Computed values

According to PBEsol, Pd3AgBi (P21/m, No. 11) has a calculated band gap of 0.00 eV.

According to HSE06, CsAlCl4 (Pnma, No. 62) has a calculated band gap of 6.99 eV.

At the HSE06 level, AlMo2O6 (P42/mnm) shows a calculated band gap of 0.94 eV.

According to r2SCAN, Li2PtH6 (Fm-3m, No. 225) has a calculated band gap of 3.34 eV.

At the DD-RSH-CAM with spin-orbit coupling level, AgMg2AlTe4 (I-4, No. 82) shows a calculated band gap of 2.73 eV.

According to r2SCAN+rVV10, Ba12Pt5Ag (C2/m, No. 12) has a calculated band gap of 0.00 eV.

According to r2SCAN0, X2-Sc2SiO5 has a calculated band gap of 7.60 eV.

At the HSE06+D3 level, CdIn4As4Se (R3m, No. 160) shows a calculated band gap of 0.58 eV.

At the r2SCAN+rVV10 level, ordered Mg0.8Hg0.2S (C2/m, No. 12) shows a calculated band gap of 2.23 eV.

According to HSE06, Y3InTe2 (Immm, No. 71) has a calculated band gap of 0.00 eV.

According to r2SCAN, ordered Ba0.5Sr0.5 (Cmmm, No. 65) has a calculated band gap of 0.00 eV.

According to G0W0 with spin-orbit coupling, Li2InAlTe4 (I-4, No. 82) has a calculated band gap of 2.91 eV.

According to HSE06, Ga5As3Te3 (Cm, No. 8) has a calculated band gap of 0.18 eV.

According to HSE06, Na2Sb4O11 (R-3c, No. 167) has a calculated band gap of 2.94 eV.

According to r2SCAN, Ge (Fm-3m, No. 225) (ISPIN = 1) has a calculated band gap of 0.00 eV.

At the HSE06 level, CuSn2Sb3 (Cc, No. 9) shows a calculated band gap of 0.00 eV.